First-principles data

Formula	Space group	Theory	Calculated band gap [eV]
C16H36N4NiO4P2S4	P-1, no. 2	HSE06 hybrid DFT	3.39